{"formula": "Ru", "sg": "P63/mmc", "case": "(20-21) surface, unreconstructed, terrace ending in a close pair of planes, vicinal to (10-10), lowest-energy edge termination in PBEsol, whose least coordinated atom is Ru with 8 neighbours", "xc": "r2SCAN+rVV10 on rescaled PBEsol geometries", "remark": "not checked against measurements", "work function [eV]": 4.94, "measured": "Ru (hcp, P63/mmc): work function 4.52 eV (photoelectric)"}
{"formula": "PtAl2", "sg": "Fm-3m", "case": "(111) surface, outer planes as cut: Pt/Al/Al/Pt at depths of 0.0/0.9/2.6/3.4 Å", "xc": "RPBE//rev-vdW-DF2", "remark": "not checked against measurements", "work function [eV]": 4.36}
{"formula": "tungsten disilicide", "case": "(2 1 -1) face, C11b structure, unreconstructed, vicinal to (110), second lowest-energy edge termination in PBEsol at midway chemical potentials, whose least coordinated atom is Si with 5 neighbours, with 1 more Si atom per period than the crystal and its terraces would have", "xc": "LDA on rescaled PBEsol geometries", "remark": "not checked against measurements", "work function [eV]": 5.22}
{"formula": "Cu-Al compound CuAl", "sg": "#12", "case": "(0 0 1) slab, outer planes as cut: Cu/Cu/Al/Al at depths of 0.0/0.1/1.3/1.5 Å, axes: 12.1 × 4.1 × 6.9 Å", "xc": "optB88-vdW//rev-vdW-DF2", "remark": "not checked against measurements", "work function [eV]": 4.64}
{"formula": "Rh2Si", "sg": "Pnma", "case": "(102) surface, outer planes as cut: Rh/Rh/Rh/Rh at depths of 0.0/0.4/0.6/0.7 Å, axes: 5.5 × 3.9 × 7.4 Å", "xc": "optB88-vdW//rev-vdW-DF2", "remark": "not checked against measurements", "work function [eV]": 4.92}
{"formula": "ZrAl3", "sg": "I4/mmm", "case": "(103) surface, outer planes as cut: Al/Al/Zr/Al at depths of 0.0/0.4/0.8/1.2 Å, axes: 4.0 × 4.0 × 17.3 Å", "xc": "optB88-vdW//rev-vdW-DF2", "remark": "not checked against measurements", "work function [eV]": 3.95, "measured": "ZrAl3 (phase not stated): work function 3.31 eV (1400 K, approximate)"}
{"formula": "Al3Ti", "sg": "I4/mmm", "case": "(103) surface, outer planes as cut: Al/Al/Al/Ti at depths of 0.0/0.6/1.1/1.7 Å, axes: 3.8 × 3.8 × 8.6 Å", "xc": "rev-vdW-DF2", "remark": "not checked against measurements", "work function [eV]": 4.03}
{"formula": "copper", "sg": "#225", "case": "(7 7 -1) face, stepped surface with (110) terraces, unreconstructed", "xc": "r2SCAN+rVV10 on rescaled PBEsol geometries", "remark": "not checked against measurements", "work function [eV]": 4.50}
{"formula": "scandium trialuminide (1 0 0) surface", "sg": "#221", "case": "outer planes as cut: AlSc/Al2/AlSc/Al2 at depths of 0.0/2.0/4.1/6.1 Å", "xc": "RPBE//rev-vdW-DF2", "remark": "not checked against measurements", "work function [eV]": 3.61}
{"formula": "pseudomorphic Pd monolayer on W(110)", "xc": "r2SCAN+rVV10", "remark": "the added element's arrangement is assumed", "work function [eV]": 4.41}
{"formula": "nickel monosilicide (2 0 1) surface", "sg": "#62", "case": "outer planes as cut: Ni/Si/Si/Ni at depths of 0.0/0.4/0.6/1.0 Å, axes: 5.2 × 3.4 × 5.6 Å", "xc": "r2SCAN+rVV10//rev-vdW-DF2", "remark": "not checked against measurements", "work function [eV]": 4.87, "measured": "NiSi (Pnma): work function 4.82 eV"}
{"formula": "nickel monoaluminide", "sg": "#221", "case": "(6 -1 1) face, unreconstructed, vicinal to Al-ended (100), third lowest-energy edge termination in PBEsol at midway chemical potentials, whose least coordinated atom is Al with 4 neighbours, with 1 more Al atom per period than the crystal and its terraces would have", "xc": "r2SCAN+rVV10 on rescaled PBEsol geometries", "remark": "not checked against measurements; run without spin, though a magnetic state lies lower", "work function [eV]": 4.23}